First-principles data

DFT (r2SCAN) gives monoclinic Pd5Au7 in C2/m, no. 12 a closest Pd–Au contact distance of 2.80 Å.